Simulation summary

CoCl₂(10-14) with one added CoCl₂ unit, reaction Co(N2H4)2* + 2 Cl* → CoCl2(N2H4)2(g) at the added Co atom (originally bonded to 4 Cl), periodic surface cell, 1.49 nm² in area
functional: rev-vdW-DF2//r2SCAN+rVV10
remark: not checked against measurements; another spin state is close in energy; its electronic state is in doubt
etch product desorption energy: 2.10 eV

wurtzite AlN, Ga–Li defect pair (Ga_Al–Li_Al), charge 0, spin 1, about Cs symmetry, nucleus: Ga with 4 N at 1.92 to 1.95 Å, part of the defect, 3.17 Å from the atom with the most spin
functional: DD-PBE0 on HSE06 geometries
⁶⁹Ga quadrupole coupling constant: 12.8 MHz
net spin within the atom's Voronoi cell: -0.004 electrons

non-crystalline Ga-Zn oxide of metal composition Ga:Zn = 2:1, O atom (bonded to 2 Ga and 1 Zn at 1.85 to 1.95 Å), undefected host, quenched structure no. 4
functional: r2SCAN with semicore states
remark: such values missed their lab check; a learned potential made the glass
oxygen-17 quadrupolar coupling C_Q: 5.87 MHz

initially bare Si(100), with buckled dimers (p(2×2)), then modified (added H: 3.4 per nm²), recoil ejection of H from the surface, kick along the outward normal to the H atom, which has 1 H-Si bond to the surface and is outermost, 1.18 nm² cell at 0 K
functional: r²SCAN
d(H–Si) for the bond to the surface before the kick: 1.49 Å
atoms-in-molecules (AIM) charge on the kicked H before the impulse: -0.61 e

Zr(cyclo[C(CH3)CHCCHCH])(CH3O)(MeCp)(CH3) adsorbed on Al-terminated D023-ZrAl3(110)
functional: r2SCAN+rVV10//rev-vdW-DF2
remark: the same calculation in rev-vdW-DF2 missed its lab check
E_f (vs. Zr(s), CH₄(g), H₂O(g), H₂(g)): 11.19 eV

InGaZnO4 (space group P2/m), N on O's site next to interstitial H, with its cations ordered, on the O site with 2 Ga + 2 Zn neighbours at a mean 2.03 Å, net spin 1 μB at charge +3 and 0 μB at charge +2, in a metastable form at charge +2
functional: r²SCAN
remark: one charge is never the lowest (negative U); the pair isn't bound at some charges; one charge would lose its carrier to a band; such values missed their lab check
effective mode energy in charge state +3, one-dimensional +3/+2 configuration coordinate: 27 meV
lattice relaxation energy in charge state +2, starting from the relaxed structure of charge state +3: 1.34 eV
S (q = +2, from the q = +3 geometry): 37
effective mode energy in charge state +2, one-dimensional +3/+2 configuration coordinate: 33 meV

a stack of WS2, MoS2 and WS2 (bottom to top) in AbA CaC AbA stacking, sites lettered from the bottom, anions in capitals, strained to a common lattice
functional: rev-vdW-DF2
remark: not checked against measurements; this method probably binds layers somewhat too strongly
interlayer adhesion energy per interface: 22.51 meV/Å²

reaction HfCp2(NH)Cl2* → HfCp2(NH)Cl* + Cl* on Hf/N-terminated HfN(100)
functional: rev-vdW-DF2
remark: this method missed its lab check; the saddle has no imaginary mode on a rigid slab
transition-state energy relative to the adsorbed reactant: 0.33 eV

atomic Cl adsorbed on Si-terminated CoSi2(111) precovered with 2.7 Me-amd per nm², 1.49 nm² cell, Me-amd: N,N'-dimethylacetamidinate
functional: rev-vdW-DF2
remark: the layer rearranges into a lower form than its reference; the layer has a lower arrangement that the search missed
net adsorbate charge (Bader partitioning of the electron density): -0.75 e
work function change upon adsorption, ΔΦ: 0.22 eV
ω_max of the adsorbate (harmonic): 220 1/cm

pristine Ru(0001), C atom (bonded to 2 H, C and P) of intact adsorbed BuPO3H2, areal coverage of 0.63 per square nanometer
functional: RPBE ΔSCF on r2SCAN+rVV10 geometries
remark: not checked against measurements
core-level C 1s binding-energy shift (relative to C bonded to 2 H, C and P in gaseous BuPO3H2, after adding the adsorbate-free surface's work function): -0.91 eV

[NiCl(H₂O)₅]²⁺ complex in water, doublet state, octahedral geometry
functional: B3LYP-D4/C-PCM with 12 explicit outer waters
av. Ni–Cl bond distance: 2.204 Å
mean Ni–O(aqua) distance: 2.007 Å
H-bond count with outer waters (solute as donor): 10
total number of HBs accepted from the outer solvating waters: 2

Be and Ge co-doped wurtzite GaN (12.5% and 12.5% of cation sites, respectively), zero pressure, one Ga₃₆Be₆Ge₆N₄₈ SQS
functional: PBEsol
remark: not checked against measurements
thickness coupling coefficient kt²: 1.0 %

polar orthorhombic (Pca21) HfO2 with Ti on 6.25% of the cation sites, (111) film at -2% biaxial strain, one quasi-random Hf30Ti2O64 cell, uniform polarization reversal with the polar and spacer layers swapping roles
functional: r²SCAN
remark: not checked against measurements
ΔE between final and initial polarization states, E_final − E_initial, with dopants kept on their original sites: 0.0 meV per formula unit
ferroelectric polarization P_s along c, half of the total reversal 2P_s: 56.9 μC cm⁻²

amorphous In-Ga-Zn oxide (In:Ga:Zn = 3:1:1), O atom (of a hydroxyl; neighbours Ga at 1.93 Å (which has 3 O), In at 2.27 Å (6 O), Zn at 2.28 Å (5 O); H at 1.004 Å; 1.0 Å from the defect) at interstitial H (charge -1; as a hydroxyl; nearest metals Zn at 2.5 Å, In at 2.6 Å, In at 2.6 Å, Ga at 2.6 Å and In at 2.9 Å)
functional: r²SCAN
remark: such values missed their lab check; a learned potential made the glass; metals trap two of the electrons, and in HSE06 such forms are almost never as stable as charge +1; includes a lasting rearrangement of the glass
oxygen-17 quadrupolar coupling C_Q: -4.14 MHz
η_Q: 0.55

BH₂ on Cp-precovered Mo(110) (2.3 Cp/nm²), slab area 1.75 × 10⁻¹⁴ cm² per cell
functional: rev-vdW-DF2
remark: this method missed its lab check on clean surfaces
formation energy ΔE_f with respect to gaseous BH₃ and H₂: -2.53 eV

reaction Mo((CH3)3CN)2(N(CH3)2)2* → Mo((CH3)3CN)2(N(CH3)2)* + N(CH3)2* on Si-terminated tetragonal MoSi2(112) precovered with 4.8 CH3 per nm², slab area 1.65 × 10⁻¹⁴ cm² per cell
functional: rev-vdW-DF2
remark: this method missed its lab check on clean surfaces' barriers; the surface itself rearranges; the layer rearranges into a higher form than its reference, and a lower one may exist
transition-state energy relative to the adsorbed reactant: 1.82 eV
TS energy vs. gas-phase reactant: 1.24 eV

gas-phase abstraction Cu(P(CH3)3)(acac) + H → Cu(CH3C(O)CHC(CH2)O)(P(CH3)3) + H2, acac: acetylacetonate
functional: r2SCAN-D4//ωB97X-D3(BJ)
remark: the same calculation in ωB97M-V missed its lab check on activation energies
enthalpy of activation at 298 K (doublet pathway, from separated reactants): -4.5 kJ mol⁻¹

amorphous SiO₂ surface with OSiMe3 and OH densities of 2.1 and 2.1 nm⁻², respectively, C atom (in C3H6O2; bonded to 2 O and C, and to C of the surface) of reacted EtCOOH (turned into C4H9O2 (with CH3 from the slab, on Si)), areal coverage of 0.69 per square nanometer
functional: PBEsol ΔSCF on r2SCAN+rVV10 geometries
remark: its lab check passed, but had no case like this; one small patch, and a learned potential made the glass; the surface is metastable, as it has a lower form; other products may be lower
binding energy E_b of the carbon 1s level with respect to the vacuum level of the surface without adsorbates (calibrated to one measured line): 292.59 eV

rutile SnO₂ (space group No. 136), Hg replacing Sn, lowest-energy configuration for each charge state
functional: DD-r2SCAN
remark: the supercell may bias an open shell's anisotropy; not checked against measurements
slope of the defect formation energy versus biaxial strain in the (001) plane (tensile positive) for charge state 0: -44 meV/%
∂E_form/∂ε for [100] uniaxial loading with free lateral relaxation, tensile strain positive, charge 0: -9 meV/%

non-crystalline In-Ga oxide of metal composition In:Ga = 1:5, Ga atom (bonded to 4 O; 3.16 Å from the defect) (the lower in coupling of 2 such) at an O vacancy with two H 4.2 and 7.2 Å away (charge +2; as one H on metal and a hydroxyl; the missing O was bonded to 3 Ga; the metals nearest to the vacant site are Ga at 1.9 Å, Ga at 2.2 Å, Ga at 2.3 Å, Ga at 3.0 Å and Ga at 3.0 Å)
functional: LAK on r2SCAN geometries
remark: such values missed their lab check; a learned potential made the glass
gallium-71 quadrupolar coupling C_Q: -20.0 MHz

a shorted capacitor of polar (Pca21) Hf0.5Zr0.5O2 (001) between N-ended TiN(111) electrodes, 10 cation planes thick, ordered alloy, rock-salt TiN strained to fit the film, abrupt single-domain model, polarization counted from cubic fluorite
functional: HSE06 band edges on the r2SCAN+rVV10 line-up
remark: this method missed its lab check; an electrode reconstructed
E_C − E_F at the interface that the polarisation points away from: 3.04 eV
electron barrier height for polarization directed toward the interface: 4.69 eV
hole SBH at the interface on the tail side of the polarization vector: 2.75 eV
p-type SBH (polarization into the interface): 1.10 eV

hydroxylated α-Al₂O₃(0001) termination with 15.3 μ-OH/nm², W atom (in Cl3HOW; bonded to O and 3 Cl, and to 3 O of the surface) of the adsorbed product of the step O-WCl4* + H2O → O-WCl3(OH)* + HCl (earlier: WCl5 binds at O-H and loses Cl as HCl), areal coverage of 0.73 per square nanometer
functional: r2SCAN+rVV10
remark: the product may have lower forms
length of the W–O bond: 1.91 Å
smallest bond length d(W–Cl): 2.39 Å
largest bonded W–Cl distance: 2.45 Å
minimum W–O bond distance to the substrate: 1.89 Å
W-O bond length to surface (max): 2.26 Å
z coordinate relative to the highest non-hydrogen atom of the slab without adsorbate: 1.6 Å

gaseous SeH(NCO), name: hydrido(isocyanato)selenium
functional: binary-encounter-Bethe (BEB) theory on G0W0 levels//ωB97X-D3(BJ)
remark: not checked against measurements
total electron-impact ionization cross section at 70 eV: 8.97 Å²
total electron-impact ionization cross section at 100 eV: 8.81 Å²
total electron-impact ionization cross section at 200 eV: 7.10 Å²
total electron-impact ionization cross section at 500 eV: 4.22 Å²
total electron-impact ionization cross section at 1000 eV: 2.57 Å²

non-crystalline In-Zn oxide of metal composition In:Zn = 1:1, In atom (bonded to 5 O at 2.08 to 2.28 Å), undefected host, quenched structure no. 5
functional: LAK on r2SCAN geometries
remark: such values missed their lab check, which had only other elements; a learned potential made the glass
C_Q (e²qQ/h) of ¹¹⁵In: 244 MHz

rhombohedral LaAlO₃ (space group No. 167), Hf replacing Al, lowest-energy configuration for each charge state
functional: r²SCAN
remark: rough, as the host's stress is far from linear; not checked against measurements
charge-state +1 relaxation volume, Fermi level pinned to the valence band edge: 15.8 Å³
Ω_rel for q = +1 with E_F at the conduction-band minimum: 14.9 Å³
strain derivative of the defect formation energy, dE_f/dε, for biaxial tension in the (001) plane, q = +1, E_F at the VBM: -327 meV/%
strain derivative of the defect formation energy under uniaxial tension along [100], charge state +1, Fermi level at the VBM: -73 meV/%

reaction Ti(CH2)* → Ti* + CH2* on Si/Ti-terminated C54-TiSi2(131) (axes a < b < c)
functional: harmonic transition-state theory on r2SCAN+rVV10//rev-vdW-DF2
remark: the same calculation in rev-vdW-DF2 missed its lab check on barriers
log10 k_f(200 °C) in s⁻¹: 6.7
log10 k_f(300 °C) in s⁻¹: 7.8
log10 k_f(400 °C) in s⁻¹: 8.6
log₁₀(k_−1/s⁻¹), reverse step, per site with θ = 1 for each reacting adsorbate, T = 300 °C: 7.1

Ti dopant on the Hf site at the 180° (010) domain wall in orthorhombic Pca2_1 Hf₀.₅Zr₀.₅O₂, tetragonal pattern preserved, polar layers aligned, layered cation ordering alternating along c, charge state 0, defect at (0, 0, 0) in the nonpolar parent cell, one defect per 53 Å² of wall area, wall motion with O remaining inside its cation tetrahedron
functional: LDA on r2SCAN+rVV10 geometries
remark: not checked against measurements
maximum cumulative energy rise as the domain wall passes the defect, easier direction: 0.221 eV
overall energy barrier for the domain wall to pass the defect, harder direction: 0.223 eV

SiMe3(NMe2) adsorbed on bare monoclinic ZrO2(001), coverage 0.93 per nm², intact
functional: r2SCAN+rVV10
remark: the surface is metastable, as it has a lower form; a bond of the surface opens
substrate deformation energy E_def,sub: 0.41 eV
distortion energy of the adsorbate, E_dist,ads: 0.32 eV
E_int between the deformed adsorbate and surface: -2.49 eV
E_c^nl contribution to E_ads: -0.55 eV

interstitial O near the orthorhombic Hf₀.₅Zr₀.₅O₂(100)/amorphous SiO₂ interface, 0.2 Å into the orthorhombic Hf0.5Zr0.5O2 from interface 1, bonded to 1 Hf + 2 Zr at charge +1, bonded to 1 Hf + 2 Zr at charge -2
functional: HSE06
remark: one site in one model; a metastable level; the defect moves or rebonds away from this site; this method missed its lab check; includes rebonding
mass-weighted distortion ΔQ (0/-1): 12.1 amu^½ Å

amorphous Zn2SiO4, reaction Si-O + NH3 → Si-NH2 + H-O of one molecule with one Si-O bond, at one 1.65 Å bond picked for a low product, with the attacked Si bonded to 4 O, and the leaving O to 1 Si and 2 Zn at angles of 119° and 123° to the bond
functional: r2SCAN+rVV10
remark: this method missed its lab check on reaction energies; a learned potential made the glass; other bonds change too; the search is unsure in glasses with a metal
energy change on reaction, starting from the free gas and the gas-free glass (negative when favoured): -0.41 eV

Si vacancy near the SiO₂/Si(111) interface, 1.5 Å into Si from interface 2, 4-fold Si-coordinated site
functional: HISS
remark: one site in one model; a nearby site is lower; a lower state of another sort isn't counted; includes a wider rearrangement of the stack; the carrier is trapped on other atoms nearby; the same calculation in HSE06 missed its lab check
defect effective U parameter centered on charge state -1: 0.83 eV

gas-phase reaction of copper N,N'-dimethylacetamidinate, Cu(Me-amd), with atomic oxygen to form Cu(CH₃NC(CH₃)NCH₂) and OH, Me-amd: N,N'-dimethylacetamidinate
functional: ωB97X-D3(BJ)
first product's Hirshfeld charge on copper: 0.34 e
length of the newly formed O–H bond in the second product: 0.98 Å
O–H Mayer bond order in the second product (new bond): 0.99
Hirshfeld charge on O in the second product: -0.17 e